DFT results

PET-MAD-S 1.6 (machine-learned potential) predicts that cubic LaAlO3 (under +1.12% shear between [001] and [110]) has an E(ε) − E(0) of 0.732 meV/atom and a shearing stress of 1.892 GPa.

DFT (PBEsol) predicts that HgZn3Se2Te2 (Pmm2) (under biaxial strain of +0.5% in the (001) plane) has a V/N of 26.6 Å³ per atom.

MACE-MPA-0 (machine-learned potential) predicts that GaAl3O6 (R3) (-1% uniaxial deformation along [0001]) has an E(ε) − E(0) of 1.058 meV/atom and an applied uniaxial stress (σ > 0 for tension) of -3.611 GPa.

rev-vdW-DF2 predicts that Bi2SbGaTe6 (Cm) (remark: doubtful) has a density of states within about 0.2 eV of the Fermi energy of 0.156 states/eV per atom.